Calculated properties

PBEsol gives a neutral As vacancy (V_As) (site 2 of 2) in In₃AlP₃As (Cm, #8) (32-site supercell) (remark: doubtful: it relaxed to a cell whose proportions differ from the given one's by over 8%) a total magnetization of the cell of 0.800 μB and a maximum local spin moment of 0.073 μB. r2SCAN+D3(BJ)-ATM gives a Lu-for-Ti substitution (Lu_Ti) in ramsdellite TiO₂ (1 of 8 replaced) a total magnetization of the cell of 1 μB and a maximum local spin moment of 0.652 μB. PBEsol predicts that a neutral H interstitial in Sn3PS4F3 (R3) (33-atom cell) has a total magnetization of the cell of 0.996 μB and a maximum local spin moment of 0.128 μB. r2SCAN gives Fe substituting for V in VSe (Cmcm) (1 in 16) a total magnetization of the cell of 1 μB and a maximum local spin moment of 3.373 μB. LDA gives a Sn-for-Bi substitution (Sn_Bi) (site 2 of 2) in CsBi₂Br₇ (P-1, #2) (1 of 8 replaced) a total magnetization of the cell of 1 μB and a maximum local spin moment of 0.309 μB. HSE06 predicts that a K-for-Sr substitution (K_Sr) in K2NiF4-type Sr₂VO₄ (1 of 10 replaced) has a total magnetization of the cell of 4 μB and a maximum local spin moment of 0.816 μB. r2SCAN predicts that a neutral Ti vacancy (V_Ti) in Ba₃Ti₂MnO₉ (P-3m1, #164) (30-site supercell) (remark: doubtful: the moment doesn't fit the electron count, so bands are partly filled on this k-mesh) has a total magnetization of the cell of 6.37 μB and a maximum local spin moment of 2.551 μB. HSE06 gives a neutral Ba vacancy (V_Ba) in Ba₂RuSnO₆ (Fm-3m, #225) (30-site supercell) a total magnetization of the cell of 8.148 μB and a maximum local spin moment of 1.707 μB. r2SCAN predicts that a Cl-for-O substitution (Cl_O) in K₃MoO₃F₃ (R3, #146) (1 of 12 replaced) has a total magnetization of the cell of 1 μB. PBEsol gives a Pb-for-As substitution (Pb_As) in Ca₂AlGeAs (P-1, #2) (1 of 6 replaced) (remark: doubtful: the moment doesn't fit the electron count, so bands are partly filled on this k-mesh) a total magnetization of the cell of 0.817 μB and a maximum local spin moment of 0.143 μB. r2SCAN gives a Nb-for-Ti substitution (Nb_Ti) in ZrTiSi₂O₈ (Cm, #8) (1 of 4 replaced) a total magnetization of the cell of 1 μB and a maximum local spin moment of 0.311 μB. PBEsol predicts that a Sn-for-vanadium substitution (Sn_V) in wakefieldite (YVO₄) (1 of 6 replaced) has a total magnetization of the cell of 1.001 μB and a maximum local spin moment of 0.109 μB. r2SCAN predicts that a Cd-for-Ga substitution (Cd_Ga) in orthorhombic LaGaO₃ (Pnma, #62) (1 of 8 replaced) has a total magnetization of the cell of 1 μB and a maximum local spin moment of 0.131 μB. PBEsol gives a neutral Sc vacancy (V_Sc) in Y₂Sc₂In₃N₇ (C2/m, #12) (42-site supercell) (remark: doubtful: the moment doesn't fit the electron count, so bands are partly filled on this k-mesh) a total magnetization of the cell of 1.387 μB and a maximum local spin moment of 0.194 μB. TM predicts that a P-for-Te substitution (P_Te) (site 2 of 2) in WMo₂Se₂Te₄ (P-6m2, #187) (1 of 16 replaced) (remark: doubtful) has a total magnetization of the cell of 0.121 μB and a maximum local spin moment of 0.017 μB. HLE17 predicts that a Si-for-P substitution (Si_P) in a sheet of P₂WO₈ (1 of 6 replaced) has a total magnetization of the cell of 1 μB and a maximum local spin moment of 0.697 μB. PBEsol gives a neutral Cl vacancy (V_Cl) in Cs₂SnCl₆ (P-3m1, #164) (27-site supercell) a total magnetization of the cell of 1 μB and a maximum local spin moment of 0.225 μB. PBEsol predicts that a Cu-for-Zn substitution (Cu_Zn) in MgCdZnSe₃ (Cm, #8) (1 of 6 replaced) (remark: doubtful: the moment doesn't fit the electron count, so bands are partly filled on this k-mesh) has a total magnetization of the cell of 0.834 μB and a maximum local spin moment of 0.252 μB. N12 predicts that a Sc-for-vanadium substitution (Sc_V) in orthorhombic V₂O₅ (Pmmn, #59) (1 of 8 replaced) (remark: doubtful: the run may have ended in a false, metastable or unconverged electronic or spin state) has a total magnetization of the cell of 0.000 μB and a maximum local spin moment of 0.002 μB. mBEEF gives a Pb-for-Ga substitution (Pb_Ga) (site 3 of 7) in Ga₇P₂As₄Sb (R3m, #160) (1 of 21 replaced) (remark: doubtful) a total magnetization of the cell of 0.375 μB and a maximum local spin moment of 0.053 μB. BEEF-vdW predicts that neutral interstitial Ca (Caᵢ) in CaMg₂PAs (P3m1, #156) (30-site supercell) (remark: doubtful: the moment doesn't fit the electron count, so bands are partly filled on this k-mesh) has a total magnetization of the cell of 0.667 μB and a maximum local spin moment of 0.041 μB. PBEsol gives a Bi-for-Ti substitution (Bi_Ti) (6-fold site) in LiScTi₂O₆ (R3, #146) (1 of 8 replaced) a total magnetization of the cell of 1 μB and a maximum local spin moment of 0.138 μB. HSE06 gives a neutral N vacancy (V_N) in MnWN₂ (P6₃/mmc, #194) (32-site supercell) (remark: doubtful) a total magnetization of the cell of 35.01 μB. r2SCAN+D3(BJ) gives Ti substituting for Sb in BiSbSe2Te (R3m) (14.3% Ti) a total magnetization of the cell of 1 μB and a maximum local spin moment of 0.828 μB.